According to GGA-PBE, wurtzite SiGe in P63mc has a ΔE relative to Cm of 22.09 meV atom⁻¹.